Calculations on a Cl atom (bonded to Si of the surface) of reacted SiH2Cl2 (split into ClH2Si (on N) and Cl (on Si)) on clean β-Si3N4(10-10) surface (adsorption density 0.76 nm⁻²) with r2SCAN on r2SCAN+rVV10 geometries (remark: other products may be lower) yield a Bader charge of Cl (ground state) of -0.76 e, a Bader charge of Cl (with the core hole, counting its charge) of 0.02 e and an adsorbate's gain of Bader electrons with the core hole (which overstates the charge transfer) of 0.21.
With r2SCAN on r2SCAN+rVV10 geometries, we obtain for a Cl atom (bonded to Al of the surface) of reacted Cl2 (split into Cl (on Al) and Cl (on N)) on pristine AlN(10-10) (adsorption density 1.08 nm⁻²) (remark: other products may be lower) a Bader charge of Cl (ground state) of -0.82 e, a Bader charge of Cl (with the core hole, counting its charge) of 0.01 e and an adsorbate's gain of Bader electrons with the core hole (which overstates the charge transfer) of 0.16.